First-principles data

Within r2SCAN+rVV10, CrP2Se6 (R3, #146) (for T = 300 K) is found to have a median free path (heat carriers) of 45 nm, a median speed (heat carriers) of 1.9 km/s and a median lifetime (heat carriers) of 19 ps.

Within r2SCAN+rVV10, Cu2CdGeTe2Se2 (C2) (at 300 K) is found to have a median free path (heat carriers) of 110 nm, a median speed (heat carriers) of 2.0 km/s and a median lifetime (heat carriers) of 47 ps.

Sr3P2 (I-42d) (at 300 K) was studied in r2SCAN+rVV10, where its median free path (heat carriers) equals 36 nm, its median speed (heat carriers) equals 2.3 km/s and its median lifetime (heat carriers) equals 13 ps.

La2Al2GeS8 (Cmc2_1, #36) (for T = 300 K) was studied in r2SCAN meta-GGA, where its median free path (heat carriers) equals 48 nm, its median speed (heat carriers) equals 2.4 km/s and its median lifetime (heat carriers) equals 16 ps.

Within r2SCAN meta-GGA, Ba2AlH7 (C2/c, #15) (for T = 300 K) is found to have a median free path (heat carriers) of 56 nm, a median speed (heat carriers) of 2.1 km/s and a median lifetime (heat carriers) of 27 ps.

Within r2SCAN+rVV10, AuAsSe (Cm, #8) (for T = 600 K) is found to have a median free path (heat carriers) of 23 nm, a median speed (heat carriers) of 1.7 km/s and a median lifetime (heat carriers) of 11 ps.

Within r2SCAN+rVV10, BaAu2SiSe3S (P1, #1) (for T = 600 K) is found to have a median free path (heat carriers) of 4.6 nm, a median speed (heat carriers) of 1.2 km/s and a median lifetime (heat carriers) of 4.1 ps.

HgCd2Te3 (Cmc2_1, #36) (for T = 300 K) was studied in r2SCAN+rVV10, where its median free path (heat carriers) equals 20 nm, its median speed (heat carriers) equals 1.3 km/s and its median lifetime (heat carriers) equals 18 ps.

Within r2SCAN meta-GGA, Ca2RhZrO6 (P2_1/c, #14) (for T = 300 K) is found to have a median free path (heat carriers) of 42 nm, a median speed (heat carriers) of 3.7 km/s and a median lifetime (heat carriers) of 10 ps.

Ba2ZnS3 (Pnma, #62) (for T = 600 K) was studied in r2SCAN+rVV10, where its median free path (heat carriers) equals 16 nm, its median speed (heat carriers) equals 2.2 km/s and its median lifetime (heat carriers) equals 6.4 ps.

ZnAl10O16 (R3m, #160) (for T = 600 K) was studied in r2SCAN meta-GGA, where its median free path (heat carriers) equals 39 nm, its median speed (heat carriers) equals 5.0 km/s and its median lifetime (heat carriers) equals 7.1 ps.

Within r2SCAN meta-GGA, WAl12 (Im-3, #204) (for T = 300 K) is found to have a median free path (heat carriers) of 23 nm, a median speed (heat carriers) of 3.5 km/s and a median lifetime (heat carriers) of 6.1 ps.

Ca2Ag3TaO6 (C2/m, #12) (for T = 600 K) was studied in r2SCAN meta-GGA, where its median free path (heat carriers) equals 9.2 nm, its median speed (heat carriers) equals 2.6 km/s and its median lifetime (heat carriers) equals 3.8 ps.

Within r2SCAN+U, Ba3MnSb2O9 (C2/c, #15) (for T = 300 K) is found to have a median free path (heat carriers) of 5.8 nm, a median speed (heat carriers) of 2.3 km/s and a median lifetime (heat carriers) of 2.8 ps.

Within r2SCAN meta-GGA, monoclinic double perovskite Sr2HoSbO6 (for T = 600 K) is found to have a median free path (heat carriers) of 14 nm, a median speed (heat carriers) of 2.9 km/s and a median lifetime (heat carriers) of 4.5 ps.

Within r2SCAN+rVV10, BaSr2Te3 (P-3m1, #164) (for T = 600 K) is found to have a median free path (heat carriers) of 13 nm, a median speed (heat carriers) of 1.7 km/s and a median lifetime (heat carriers) of 6.8 ps.